First-principles data

According to LAK on r2SCAN geometries, an In atom (bonded to 5 O at 2.11 to 2.28 Å) in amorphous In-Ga oxide (In:Ga = 2:1) (defect-free, quenched sample 4) (remark: such values missed their lab check, which had only other elements; a learned potential made the glass) has a quadrupole coupling C_Q of ¹¹⁵In of 201 MHz.
At the LAK on r2SCAN geometries level, an In atom (bonded to 6 O at 2.17 to 2.30 Å) in amorphous indium zinc oxide with an atomic In:Zn ratio of 5:1 (defect-free, quenched sample 6) (remark: such values missed their lab check, which had only other elements; a learned potential made the glass) shows a quadrupole coupling C_Q of ¹¹⁵In of 168 MHz.
At the r2SCAN meta-GGA level, an In atom (bonded to 5 O; 3.75 Å from the defect) at interstitial H (charge +1; as a hydroxyl; nearest metals Ga at 2.4 Å, Ga at 2.5 Å, In at 2.7 Å, Ga at 2.9 Å and Ga at 3.0 Å) in amorphous In-Ga-Zn-O (In:Ga:Zn = 2:3:1) (remark: such values missed their lab check, which had only other elements; a learned potential made the glass) shows a quadrupole coupling C_Q of ¹¹⁵In of -194 MHz and a field-gradient asymmetry η of 0.57.
At the LAK on r2SCAN geometries level, an In atom (bonded to 5 O; to 6 O without the defect; 2.58 Å from the defect) at interstitial H (charge +1; as a hydroxyl; nearest metals Ga at 2.2 Å, In at 2.6 Å, In at 2.6 Å, In at 2.7 Å and In at 2.7 Å) in amorphous In-Ga oxide (In:Ga = 3:1) (remark: such values missed their lab check, which had only other elements; a learned potential made the glass) shows a quadrupole coupling C_Q of ¹¹⁵In of 277 MHz.